At the r²SCAN+rVV10 level, CdInAsTe (01-12) in R3m shows a surface energy γ of 0.64 J/m^2.
According to r2SCAN, Heusler Ni2NbGa (311) in Fm-3m (no spin) has an electron work function of 4.46 eV.
At the r²SCAN+rVV10 level, Na2HgF4 in I4_1/amd shows a magnetic moment of 0.00 μB per atom.
According to HSE06, CsAsBr4 in P2_1/c has a theoretical direct band gap of 3.59 eV and a theoretical electronic band gap E_g with SOC included of 3.50 eV.